Experimentally, RuTe2 (Pa-3) has a = 6.403 Å (pyrite) and a density of 9.066 g/cm³ (pyrite). When cubic RuTe2 is calculated with r2SCAN, the unit cell dimension a is 6.440 angstrom, the ρ is 8.861 g/cm³, the avg. NN distance r_NN is 2.667 angstrom and the shortest interatomic distance is 2.667 angstrom.

When the (001) HfNbN2 surface (No. 59) (10.5 Å film) is calculated with PBEsol, the work function is 3.71 eV.

We ran PBE+D3(BJ) on a sheet of In3GaSe4 (Cm) (1 layer) (remark: doubtful) and found that its electron affinity χ is 4.41 eV.

When the (001) surface of IrCoGeSi (P21) (14.1 Å film) is calculated with r2SCAN, the work function is 4.73 eV.

When the (010) surface of CdZn4S4Te (R3m) (6.0 Å film) is calculated with PBE, the electron affinity χ is 3.78 eV.

We ran PBEsol+D3 on a neutral Se vacancy in LiCuIn2Se4 (I-4) (32-atom cell, from the pure elements) (remark: doubtful: it includes the strain energy of another functional's geometry) and found that its ΔE_f is 2.40 eV.

We ran PBE on the (100) surface of PbSi2C3 (Imm2) (6.5 Å film) and found that its ionization potential (IP) is 5.06 eV.

When the (10-10) ordered ScIn0.5Ga0.5O3 surface (No. 164) (11.7 Å film) is calculated with HSE06, the electron affinity χ is 2.93 eV.

We ran LDA on the (0001) facet of tistarite (Ti2O3) (4.7 Å film) and found that its mean density of states in a window of roughly ±0.2 eV centred on E_F is 0.641 states/eV per atom.

Measurements on SiO2 (amorphous) find a mean surface energy of 0.259 J/m² (296 K, heat of solution). When the (110) facet of stishovite (SiO2) (No. 136) (11.9 Å film) is calculated with r2SCAN+D4 (remark: doubtful: it includes the strain energy of another functional's geometry), the specific surface energy is 1.64 J m⁻².

We ran PBEsol on PtAg3 (No. 221) and found that its mean density of states in a window of roughly ±0.2 eV centred on E_F is 0.337 states/eV per atom and its mean Fermi velocity ⟨v_F⟩ is 8.463 10⁵ m/s.

When the (010) InGa2As3 surface (No. 44) (6.2 Å film) is calculated with WC, the electron affinity χ is 4.87 eV.

We ran PBEsol on the (001) Sc2GaN3 surface (No. 139) (13.2 Å film) and found that its electron affinity χ is 3.31 eV.

We ran LDA on a N_O center (site 1 of 3) in GeSi2O6 (No. 5) (16.7% N) and found that its total spin moment m_s of the cell is 1 μ_B and its maximum local spin moment is 0.304 μ_B.

We ran PET-OMat-S (machine-learned potential) on a N_C center (site 4 of 5) in 15R-SiC (No. 160) (1 in 20) and found that its substitution energy E_sub is -1.10 eV.

When the (100) surface of matlockite-type BaFCl (P4/nmm) (11.1 Å film) is calculated with HSE06@PBE, the electron affinity χ is 0.98 eV.

When SnGeCSi9 (No. 8) is calculated with PBEsol (remark: doubtful: the cell and its end members may not have kept one structure), the E_mix (ref. SnGe2Si9 and SnC2Si9, both Cm) is 16.67 meV per atom.

We ran MACE-MPA-0+D3(BJ) (machine-learned potential) on ordered Cd0.25Zn0.75S0.75Se0.25 (No. 8) and found that its compression modulus is 68 GPa.

We ran PBE on the (001) Ta2VC3 surface (No. 71) (18.5 Å film) (remark: doubtful: it includes the strain energy of another functional's geometry) and found that its specific surface energy is 3.55 J m⁻².

When the (10-10) surface of wurtzite GaN (P63mc) (5.5 Å film) is calculated with Stillinger-Weber (force field), the specific surface energy is 2.09 J m⁻².

When the (11-20) VMoN2 surface (No. 187) (5.6 Å film) is calculated with PBEsol, the work function is 3.97 eV.

We ran PBE on the (100) Ca6AuMg surface (No. 12) (17.7 Å film) and found that its avg. NN distance r_NN is 3.052 angstrom, its film thickness (nucleus to nucleus) is 16.61 angstrom and its shortest interatomic distance is 2.752 angstrom.

We ran PET-OMat-S (machine-learned potential) on a P_Se center in rock-salt LaSe (1 in 16) and found that its substitution energy E_sub is 0.44 eV.

We ran PBEsol on the (10-10) surface of CuAl3 (P-3m1) (4.8 Å film) and found that its specific surface energy is 0.76 J m⁻².